First-principles data

Task: estimate the transition-state theory on r2SCAN+rVV10 result for methoxo(methyl)bis(methylcyclopentadienyl)hafnium adsorbed on amorphous SiO2 with 4.1 Si-CH3 groups/nm² (cell footprint 1.45 nm²) (remark: not checked against measurements; one patch of a glass that a learned potential made; the slab may have a lower form).
Answer: molecular desorption activation energy from the local Arrhenius slope at 250 °C 0.61 eV, log₁₀ of the Arrhenius prefactor for desorption of the intact molecule, in s⁻¹, at 250 °C 18.4, log10 k_des (k_des in s⁻¹) for desorption of the intact molecule at 150 °C 11.0 and log10 k_des (k_des in s⁻¹) for desorption of the intact molecule at 250 °C 12.4

Q: What does transition-state theory on optB88-vdW//r2SCAN+rVV10 give for butanethiol adsorbed on bare W(110) surface (cell footprint 1.13 nm²) (remark: not checked against measurements)?
A: The molecular desorption activation energy from the local Arrhenius slope at 250 °C is 1.75 eV, the log10 k_des (k_des in s⁻¹) for desorption of the intact molecule at 150 °C is -2.5, the log10 k_des (k_des in s⁻¹) for desorption of the intact molecule at 250 °C is 1.5, the log10 k_des (k_des in s⁻¹) for desorption of the intact molecule at 350 °C is 4.2 and the log10 k_des (k_des in s⁻¹) for desorption of the intact molecule at 450 °C is 6.1.